DFT results

| Crystal | Symmetry | Method | Mean density of states in a window of roughly ±0.2 eV centred on E<sub>F</sub> [states/eV per atom] |
|---|---|---|---|
| Zr4AgZn | P4/mmm | HSE06 hybrid DFT | 0.573 |